First-principles data

When the Lu0.7Al0.3O1.5/GaN interface is calculated with r²SCAN (remark: a learned potential made the glass), the insulator density is 7.566 g/cm³ and the insulator's optical permittivity is 3.361.